FeCo2B (space group Pnma, orthorhombic), H_i by DFT-r2SCAN => H binding energy (one added atom) -0.50 eV, ΔV on adding one H atom 2.1 Å3, change in total magnetic moment of the cell on adding one H atom -0.20 μ_B, net moment loss −ΔM on addition of one H atom 0.20 μ_B
ZnSbO2Cl (space group P21/m, monoclinic) by DFT-HSE06 => calculated smallest direct gap 4.26 eV
Li2CaGeSe4 (space group I-42m, tetragonal) by DFT-r2SCAN => shear modulus 18 GPa, E-modulus 47 GPa
SrBiO3 (space group P21/c, monoclinic) by DFT-r2SCAN => degree of elongation of the equilibrium particle shape 1.01, equilibrium crystal shape (ECS) flatness 1.02, Wulff area fraction of the main facet family 28 %, ⟨γ⟩_Wulff 0.72 J m⁻², nanoparticle formation energy (size 5 nm) -1.907 eV/atom, sphericity of the Wulff shape 0.94
Pd4Se (space group P-421c, tetragonal), (112) facet by the study of adsorption in HSE06 (starting from r2SCAN's structures) => O adsorption energy (HSE06) 1.79 eV
PrNiIn (space group P-62m, hexagonal), (11-21) facet by RPBE => adsorption energy of atomic hydrogen at the GGA-RPBE level -0.57 eV
chalcopyrite AgGaS2 (space group I-42d) by HSE06 with spin-orbit coupling where it matters, averaged at 300 K, over all directions => average hole effective mass (HSE06) 0.98 m_e
CdI2-type IrTe2, (0001) facet by RPBE => adsorption energy of atomic oxygen at the GGA-RPBE level 2.00 eV
Nd5Rh8Sn15 (space group Pm, monoclinic), (001) facet by RPBE => adsorption energy of atomic hydrogen at the GGA-RPBE level -0.03 eV
Ba2Ir2Sn (space group C2/c) by DFT-r2SCAN => K0 67 GPa
Ti4MoC5 (space group R-3m), dilute V solute by DFT-r2SCAN => vanadium heat of solution -1.70 eV, enthalpy of dissolution per V atom at saturation -0.49 eV, ΔV per V atom -2.8 Å3
BaC4O4 (space group I4/mcm, tetragonal), (100) facet by band alignment in G0W0 (on r2SCAN's bands) => E_vac − E_VBM at the G0W0 level 7.16 eV, EA (G0W0, most stable surface) 1.60 eV
La5InSe4 (space group I4/m) by DFT-PBEsol => density 6.54 g/cm3, ΔE vs. competing phases 49 meV/atom, N(EF) 0.45 per eV per atom
Hf4NbN5 (space group I4/m, tetragonal), compare: mixture by DFT-PBEsol => PBEsol equilibrium volume 11.24 Å³/atom, E_f (PBEsol) -1.749 eV/atom
η-TiNi3 (space group P63/mmc), (0001) surface by RPBE => RPBE molecular adsorption energy of N2 -0.23 eV
Ca2Au3Pb2 (space group R-3m, rhombohedral) by r2SCAN+rVV10 => E_form -0.60 eV/atom